DFT results

## GaN(0001)-(2×2)-Ga_ad, clean surface, reaction GaCl(g) → GaCl* (adsorption of a growth species), slab model with a 1.05 nm² lateral cell
rev-vdW-DF2//r²SCAN+rVV10 results
remark: not checked against measurements
adsorption energy (negative if bound): -1.54 eV

## AlMe2Cl adsorbed on bare GaP(110), coverage 0.80 per nm², intact
rev-vdW-DF2//r²SCAN+rVV10 results
remark: the same calculation in r2SCAN+rVV10 missed its lab check
adsorption energy (against half a free [AlMe2Cl]2 molecule): -0.93 eV

## one H2O molecule on free-standing pristine monolayer InSe
r²SCAN+rVV10 results
remark: r2SCAN+rVV10 missed its lab check on the few such cases measured
adsorption energy (in its physisorption well, negative if bound): -0.159 eV

## one HF molecule on free-standing graphene with a six-atom hole (one ring) whose 6 rim atoms are replaced by O
r²SCAN+rVV10 results
remark: r2SCAN+rVV10 missed its lab check on the few such cases measured
adsorption energy (in its physisorption well, negative if bound): -0.296 eV
barrier to pass through the sheet from its physisorption well: 0.129 eV

## atomic O on the Si-terminated MnP-type RhSi(011) surface, axes b < a < c, 1.3 O atoms/nm², most stable site
RPBE on rescaled rev-vdW-DF2 geometries results
remark: the same calculation in rev-vdW-DF2 missed its lab check on pure metals
adsorption energy (O taken from gaseous H2O minus H2, negative if exothermic): 0.42 eV

## one Xe atom on free-standing monolayer h-BN with a ten-atom hole (two fused rings) whose 8 rim atoms each carry one H, the relaxed defect's two sides differ, and one is called the upper
rev-vdW-DF2 on r²SCAN+rVV10 geometries results
remark: r2SCAN+rVV10 missed its lab check on the few such cases measured
adsorption energy (in its physisorption well on the upper side, negative if bound): -0.147 eV
adsorption energy (in its physisorption well on the way out below, negative if bound): -0.167 eV

## AlMe2Cl adsorbed on hydroxylated anatase TiO2(001), with 4.7 terminal OH per nm², coverage 0.78 per nm², intact
r²SCAN+rVV10 results
remark: not checked against measurements; the real surface's reconstruction is left out; at best metastable, as a reacted form is lower in r2SCAN+rVV10
adsorption energy (against half a free [AlMe2Cl]2 molecule): -0.95 eV

## B* on Ru(0001), boron in the energetically favored site, area density 1.7 nm⁻²
BEEF-vdW on rescaled rev-vdW-DF2 geometries results
remark: the same calculation in rev-vdW-DF2 missed its lab check on pure metals
adsorption energy (B taken from gaseous BH3 minus 3/2 H2, negative if exothermic): -0.87 eV